First-principles data

Crystal  Symmetry  Theory  ΔE_f [eV per atom]
Ga3Pd2RhY3  P-62m  r²SCAN  -0.93
Cd3MgO4  Pmmm  MS-B86bl  -1.26